Simulation summary

4H-SiC, boron–carbon complex (B_Si–C_i), polytype 4H, total charge Q = 0, local symmetry Cs | RPBE at r²SCAN's lattice | bond length B-C (the shortest at the defect) 1.467 Å
clean (0001) facet of Ru, reaction Hf(NMe2)4 → C8H23HfN4* + H* (by C-H scission; Hf(NMe2)4 = tetrakis(dimethylamido)hafnium) at a full inhibitor layer of pivalic acid (bound by tBuCOOH → C5H9O2* + ½ H2; 3.8 per nm²), supercell area 1.57 nm², p_gas = 10 Pa | transition-state theory on optB88-vdW//r²SCAN+rVV10 (remark: not checked against measurements; assumes that the H is carried off; with estimated vibrations) | log10 of the net rate per site in s⁻¹, ignoring competing reactions (150 °C) -14.0 | log10 of the net rate per site in s⁻¹, ignoring competing reactions (250 °C) -12.6 | log10 of the net rate per site in s⁻¹, ignoring competing reactions (350 °C) -11.6
OH-terminated amorphous SiO2 (4.1 OH nm⁻²), reaction Ru(dmbd)(CO)3 → Ru(dmbd)(CO)2* + CO (Ru(dmbd)(CO)3 = tricarbonyl(2,3-dimethylbutadiene)ruthenium) at a full inhibitor layer of bis(dimethylamino)dimethylsilane (bound by SiMe2(NMe2)2 + H* → SiC4H12N* + C2H7N; 2.1 per nm²), surface cell area 1.45 nm² | r²SCAN+rVV10 (remark: one patch of a glass that a learned potential made; the slab has a lower form) | reacting Ru-O distance at the transition state 2.69 Å | reacting Ru-C distance at the transition state 3.08 Å
CsCl-type NiAl Σ3 (112)[1-10] symmetric tilt boundary with Ru replacing Ni, number of solute atoms per unit GB area = 1.24 nm⁻² | r2SCAN meta-GGA | shortest Ru-Al distance 2.50 Å | shortest Ru-Ni distance 2.89 Å | expansion normal to the boundary, relative to the clean one 0.03 Å
a-InGaZnO (In:Ga:Zn = 2:1:1), O atom (bonded to 3 In and 1 Zn; 2.96 Å from the defect) at interstitial H (charge -1; as H on metal; nearest metals Ga at 1.9 Å, In at 2.0 Å, Zn at 2.5 Å, In at 3.0 Å and In at 3.1 Å) | LAK on r²SCAN geometries (remark: such values missed their lab check; a learned potential made the glass; usually not the lowest form at this charge) | quadrupole coupling C_Q of ¹⁷O 1.65 MHz
the gas-phase dissociative electron attachment e⁻ + OsO2Cl2 → OsO2Cl⁻ + Cl | ωB97M-V//ωB97X-D3(BJ) (remark: not checked against measurements) | thermochemical threshold energy at 0 K -0.43 eV
amorphous InGaZnO4 with a low mass density of 5.53 g cm⁻³, O atom (bonded to 1 Ga and 2 Zn; 3.59 Å from the defect) at an O vacancy holding one H (charge -1; as H on metal; the missing O was bonded to 2 In and 1 Zn; nearest metals In at 2.0 Å, In at 2.1 Å, Zn at 2.7 Å, Zn at 3.5 Å and In at 3.6 Å) | r2SCAN meta-GGA (remark: such values missed their lab check; a learned potential made the glass; it may ionize in a larger cell; metals trap two of the electrons, and in HSE06 such forms are almost never as stable as charge +1) | quadrupole coupling C_Q of ¹⁷O 5.28 MHz | field-gradient asymmetry η 0.52
pseudomorphic Cu on Pt(110) | DFT (PBEsol) (remark: the same calculation in r2SCAN+rVV10 missed its lab check on wetting) | energy per atom to add monolayer 1 from the unstrained bulk metal (negative if it wets) -0.52 eV | energy per atom to add monolayer 2 from the unstrained bulk metal 0.27 eV | change in surface energy from the first monolayer, against the bulk metal -0.77 J/m² | binding energy per atom of the first monolayer against free atoms (positive if bound) 4.59 eV | energy per atom to bury the first monolayer under the substrate's top layer 0.37 eV
tetragonal Hf2Si (space group I4/mcm), interstitial hafnium (Hf_i), interstitial void site, not a split interstitial, lowest-energy configuration found | r2SCAN meta-GGA | relaxation volume (96-site supercell) 25.7 Å³
chain-C6 adsorbed on Ir(211), chain-C6: a chain of bare carbon atoms | optB88-vdW//rev-vdW-DF2 (remark: the same calculation in rev-vdW-DF2 missed its lab check) | formation energy (against CH4(g) and H2(g)) 9.65 eV
RhHF5* + H* → RhF5* + H2* on RhAl(110) (Al/Rh termination) | r²SCAN+rVV10//rev-vdW-DF2 (remark: this method puts whole depositions too far uphill; the surface itself rearranges) | reaction energy (each species adsorbed separately) -1.55 eV
2-atom Mo cluster on the β-Si3N4(10-10) surface with NH2 and NH groups at 4.5 and 4.5 per nm², respectively, minimum-energy configuration found, non-reacted with the surface | HSE06+D3(BJ)//r²SCAN+rVV10 (remark: the same calculation in r2SCAN+rVV10 missed its lab check; may include a change of the surface itself; rests on an intact structure that is metastable against reacting with the surface) | binding energy per atom against isolated adatoms (positive if bound) 1.37 eV | energy to detach one atom as an isolated adatom 2.74 eV
free-standing ZrO2 slab (parent phase: cubic Fm-3m, orientation: (110), cation layers: 5), uncovered surfaces, symmetry kept fixed | r²SCAN+rVV10 (remark: not checked against measurements; keeps its phase only while its symmetry is held) | surface stress along the cell's 5.08 Å edge (positive if tensile) -1.83 N/m | surface stress perpendicular to the cell's 5.08 Å edge (positive if tensile) 5.97 N/m | magnitude of the shear surface stress along the cell's 5.08 Å edge 0.02 N/m
bare W(110), reaction Ru(tmm)(CO)3 → Ru(tmm)(CO)2* + CO* (Ru(tmm)(CO)3 = tricarbonyl(trimethylenemethane)ruthenium) at a full inhibitor layer of acetic acid (bound by AcOH → C2H3O2* + ½ H2; 7.4 per nm²), less one molecule per cell,, 1.48 nm² cell, gas at 10 Pa | transition-state theory on r²SCAN+rVV10 (remark: not checked against measurements; a lower path may exist; an unconfirmed saddle; the inhibitors move aside, over an unknown barrier; with estimated vibrations) | Arrhenius activation energy of the reaction from the adsorbed state (250 °C) 2.09 eV | log10 of the prefactor of the reaction from the adsorbed state in s⁻¹ (250 °C) 10.4 | log10 of the rate constant of the reaction from the adsorbed state in s⁻¹ (250 °C) -9.7 | log10 of the reverse rate constant in s⁻¹ (250 °C) -9.3 | log10 of the reaction probability per collision (250 °C) -25.0
Ni(CH3CH(CH2)NCHCHNCH(CH3)CH3) adsorbed on Ni-terminated δ-Ni2Si(100) (axes b < a < c) | optB88-vdW//rev-vdW-DF2 (remark: the same calculation in rev-vdW-DF2 missed its lab check) | formation energy (against Ni(s), CH4(g), NH3(g) and H2(g)) 6.51 eV
Co(0001) (bare) versus SiOCH, represented by methylated amorphous SiO2 with 2.8 Si–CH3 and 1.4 OH per nm², initial uptake of bis(ethylcyclopentadienyl)ruthenium after the inhibitor acetylacetone (enol) (100 Pa; a full layer wherever it stays), p_precursor = 10 Pa | transition-state theory on r²SCAN+rVV10 (no better than guessing on published processes) (remark: this method missed its lab check on sticking probabilities; first steps on ideal surfaces, not a film's selectivity; one patch of a glass that a learned potential made; the limits are for a further step that takes 1 s or no time; the slab may have a lower form; this approach missed its lab check on selectivity; uptake on Co(0001) may be too high; uptake on SiOCH may be too high) | lower limit of log10 of the uptake rate on Co(0001) over that on SiOCH (150 °C) -8.8 | upper limit of log10 of the uptake rate on Co(0001) over that on SiOCH (150 °C) -4.8
dangling bond on a Si atom bound to one other Si and two O atoms in the vicinity of the SiO2 interface on (110) Si0.75Ge0.25 pseudomorphic to Si, 1.4 Å into the amorphous SiO2 from interface 1, total charge 0, reaction: Si• + NH3 → Si-NH2 + H | r²SCAN + transition-state theory with a kT/h prefactor (remark: one path at one site in one model; the released atom ends up bonded, not free; an end point may not be fully relaxed; more than one step, with one saddle converged; not checked against measurements) | log10 of the zero-point-corrected forward rate per second (at 125 °C) 10.8 | log10 of the zero-point-corrected forward rate per second (at 400 °C) 11.9
splitting of an adsorbed N2 molecule into 2 N adatoms on N-precovered Rh(111), initial N coverage 6.0 nm⁻², supercell area of 1.01 nm² | rev-vdW-DF2 (remark: not checked against measurements; the layer rearranges into a lower form than its reference; the layer has a lower arrangement that the search missed) | reaction energy (each species adsorbed separately) 1.19 eV
Cd-substituted ZnO in the zinc blende structure, with a Cd cation site fraction of 16.7%, cell and ions relaxed to zero stress, single Zn40Cd8O48 SQS cell | DFT-LDA (remark: not checked against measurements) | lattice constant a 4.569 Å
monoclinic (P21/c) Hf0.5Zr0.5O2 with Al on 12.5% of the cation sites, Ce on 6.25% of the cation sites and compensating vacancies on 3.12% of the O sites, stress-free, one quasi-random Hf13Zr13Al4Ce2O62 cell | r²SCAN+rVV10 (remark: not checked against measurements) | Hill bulk modulus 187 GPa | Hill shear modulus 86 GPa
hydrogen-passivated Si(111) surface with one H per outermost Si atom, C atom (in C9H24HfN3; bonded to 3 H and C; one of 3 alike) of the adsorbed product of the step Si-H* + Hf(NEtMe)4 → Si-Hf(NEtMe)3* + HNEtMe, adsorption density 0.87 nm⁻² | r²SCAN ΔSCF on r²SCAN+rVV10 geometries (remark: not checked against measurements; the product may have lower forms) | core-level C 1s binding-energy shift (relative to C bonded to 3 H and C in gaseous Hf(NEtMe)4) -0.30 eV | initial-state part of the C 1s shift (relative to C bonded to 3 H and C in gaseous Hf(NEtMe)4) 0.89 eV | final-state (screening) part of the C 1s shift (relative to C bonded to 3 H and C in gaseous Hf(NEtMe)4) -1.19 eV
O–Pb pair (neutral atoms, isolated), CM-frame energies, classical scattering off the repulsive wall of the lowest electronic state found | scalar-relativistic ωB97M-V (remark: not checked against measurements) | momentum-transfer cross section (at 100 eV) 3.35 Å² | momentum-transfer cross section (at 300 eV) 2.02 Å² | momentum-transfer cross section (at 1000 eV) 1.03 Å² | momentum-transfer cross section (at 3000 eV) 0.496 Å²
gas-phase electron-impact reaction e + Ge(O)H2 → GeH2⁺ + O + 2e with the cation as loosely bound fragments | r²SCAN-D4//ωB97X-D3(BJ) (remark: not checked against measurements) | thermochemical threshold energy at 0 K 13.60 eV
ScF3(100) at its sixfold site, reaction Sc* + F* + HCl(g) → ScCl* + HF(g) at a top Sc atom (originally bonded to 6 F), 1.62 nm² cell | ωB97M-V//r²SCAN+rVV10 (remark: not checked against measurements) | reaction energy of the ligand's uptake -0.02 eV
gaseous PH2(vinyl) | PBE0-D3(BJ) | dipole moment 1.10 D | HOMO energy -7.41 eV | theoretical HOMO-LUMO gap 6.91 eV | zero-point energy 157.2 kJ/mol | standard entropy at 298 K 281 J/(mol K) | harmonic wavenumber of the strongest infrared band 2384 cm-1
reaction MoOCl4(g) + SiH2Cl2(g) → MoO(SiHCl2)Cl3(g) + HCl(g) | transition-state theory with Eckart tunneling on PBE0-D3(BJ)//ωB97X-D3(BJ) (ωB97X-V for some structures) (remark: not checked against measurements) | log10 of the rate constant in cm³ molecule⁻¹ s⁻¹ (100 °C, high-pressure limit) -30.3 | log10 of the rate constant in cm³ molecule⁻¹ s⁻¹ (200 °C, high-pressure limit) -26.9 | log10 of the rate constant in cm³ molecule⁻¹ s⁻¹ (300 °C, high-pressure limit) -24.7 | log10 of the rate constant in cm³ molecule⁻¹ s⁻¹ (400 °C, high-pressure limit) -23.1
monoclinic HfO2, substitutional indium on the hafnium site (In_Hf), charge 0, spin 1/2, about C1 symmetry, nucleus: O with 3 Hf at 2.16 to 2.25 Å and 1 In at 2.22 Å, 2.62 Å from the atom with the most spin | PBEsol on HSE06 geometries (remark: a lower, rearranged state exists) | isotropic ¹⁷O hyperfine coupling a -0.07 MHz | axial ¹⁷O hyperfine coupling b (A∥ = a + 2b) -3.75 MHz | quadrupole coupling eQVzz/h of ¹⁷O -1.23 MHz | net spin on the atom (in its Voronoi cell) 0.022 electrons
the aqueous oxidation of the Ge-H bond of GeH(GeH3)(OH)-H (a cluster model of germanium) by HO2⁻, 3 further explicit waters, etchant at 1 mol/L, an alternative to the lowest path found, one-step oxidation | ωB97M-V/C-PCM//B3LYP-D4 (remark: this method missed its lab check; probably too high, as this functional overestimates saddles with a long O-O bond; ωB97M-V's barriers for Ge and SiGe are far above those from measured etch rates) | Gibbs energy barrier at 25 °C (largest rise from the reactants or any minimum reached first) 139.4 kJ/mol
α-Al2O3 (space group R-3c), substitutional bromine on the oxygen site (Br_O), spin magnetic moments of 0 and 1 μB in charge states +5 and +4, respectively | DD-r²SCAN (remark: it has rearranged away from the named sites; one charge is never the lowest (negative U); an unsure charge correction) | transition level above valence band (+5/+4) 2.06 eV | transition level below conduction band (+5/+4) 8.08 eV
a-InGaZnO (In:Ga:Zn = 10:1:1), O atom (neighbours Ga at 1.86 Å (which has 4 O), In at 2.15 Å (6 O), In at 2.20 Å (6 O), In at 2.32 Å (7 O)), pristine, quenched model 1 | r2SCAN meta-GGA (remark: not checked against measurements; a learned potential made the glass) | initial-state O 1s binding-energy shift (relative to its element's mean in the defect-free film) -0.31 eV
zinc-blende Si0.5Ge0.5, interstitial silicon (Si_i), an ordered alloy, charge -1, spin 1/2, about C1 symmetry, nucleus: Si with 4 Si at 2.35 to 2.46 Å and 1 Ge at 2.53 Å, part of the defect, 2.53 Å from the atom with the most spin | DD-PBE0 on HSE06 geometries (remark: the state is in doubt; probably depends on the cell's size; the isotropic part lacks core polarization) | isotropic ²⁹Si hyperfine coupling a 18.4 MHz | axial ²⁹Si hyperfine coupling b (A∥ = a + 2b) 0.57 MHz
Al(CH3)2Cl + HI → Al(CH3)2I + HCl (gas-phase protonolysis) | PW6B95-D3(BJ)//ωB97X-D3(BJ) | reaction enthalpy at 298 K 12.7 kJ/mol